Simulation summary

Crystal, Symmetry, System, Theory, Remark, Surface energy [J/m²]
Tl2MgNiAl14F48, "R3m, no. 160", (10-14) facet, r2SCAN, may be polar, 0.78